DFT results

With TASK, we obtain for ScPbSnI7 [Cm] a hole eff. mass (directional harmonic avg.) of 1.278 mₑ.
Calculations on Mg8BaAs6 [R-3] with DFT (PBEsol) yield a hole eff. mass (directional harmonic avg.) of 0.228 mₑ, a Hill shear modulus of 25.73 GPa, a VRH-averaged elastic modulus E of 65.87 GPa, a single-crystal elastic constant C11 of 89.32 GPa and a single-crystal elastic constant C12 of 41.33 GPa.